[HSE06 hybrid DFT] orthorhombic Ba3Pd2Ga2 in Immm, (010) facet, 9.8 Å thick: calculated Eg = 0.00 eV
[DFT (PBEsol)] Cs3RbNa2As2 in P3m1, (11-20) surface, 10.8 Å film: calculated Eg = 0.19 eV
[sX-LDA] orthorhombic IrPTe in Pmn2_1, (010) facet, 19.6 Å thick: calculated Eg = 0.00 eV
[DFT (PBEsol)] tetragonal Ti4CuBi2 in I4/mcm, (101) facet, 8.7 Å thick: calculated Eg = 0.00 eV
[DFT (PBEsol)] orthorhombic NiTi2O5 in Cmcm, (001) facet, 9.8 Å thick: calculated Eg = 0.48 eV
[HSEsol] orthorhombic SrMgAg in Pnma: calculated Eg = 0.00 eV
[HSE06 hybrid DFT] monoclinic Au2Pd3Sn2 in C2/m, (100) facet, 9.0 Å thick: calculated Eg = 0.00 eV
[HSE06 hybrid DFT] monoclinic HfMnO4 in P2/c, (010) facet, 15.4 Å thick (remark: not the ground state): calculated Eg = 2.61 eV
[r2SCAN meta-GGA] orthorhombic ordered HgSe0.5Te0.5 in Pmn2_1, (100) facet, 13.4 Å thick: calculated Eg = 0.55 eV
[HSE06 hybrid DFT] CsZnAs in C2/m: calculated Eg = 1.67 eV
[r²SCAN+rVV10] monoclinic lithium monophosphide in P2_1/c, (010) facet, 12.3 Å thick: calculated Eg = 0.00 eV
[DFT (PBEsol)] stannite CuZn2InS4: calculated Eg = 0.79 eV
[HSE06 hybrid DFT] SrS3 in Aea2, (010) surface, 8.1 Å film: calculated Eg = 2.56 eV
[B3LYP] tetragonal In2TeS4 in I4/m: calculated Eg = 2.90 eV
[DFT (PBEsol)] Zr4RuPt3Ge4 in Pm: calculated Eg = 0.00 eV
[HSE06 hybrid DFT] rhombohedral GaAlSe3 in R3c, (11-20) facet, 12.9 Å thick (remark: doubtful: the cells may differ in a second way, such as a distortion that only some of them made, so their differences needn't come from the stated change): calculated Eg = 1.79 eV